At the rev-vdW-DF2 level, SrYIr₄ in #216 shows a density of states within about 0.2 eV of the Fermi energy of 0.922 states/eV per atom.

According to HSE, Ga₂AlAsSb₂ in #119 has a density of states within about 0.2 eV of the Fermi energy of 0.338 states/eV per atom.

At the r²SCAN level, RhSn2 in I4/mcm (on the lattice of CoSn2) shows a density of states within about 0.2 eV of the Fermi energy of 0.306 states/eV per atom, an unscreened plasma energy averaged over polarisation directions of 5.621 eV, an ab-plane unscreened plasma frequency of 6.048 eV, an intraband plasma energy for polarisation parallel to the c axis of 4.653 eV, an orientation-averaged ρλ product of 14.28 10⁻¹⁶ Ω m² and a product of resistivity and electron mean free path in the ab plane of 12.62 10⁻¹⁶ Ω m².

At the GGA-PBEsol level, SrIn5 in P6/mmm (+2.25% shear strain between [11-20] and [0001]) shows a density of states within about 0.2 eV of the Fermi energy of 0.485 states/eV per atom, a strain energy of 0.735 meV per atom and a stress in shear of 0.394 GPa.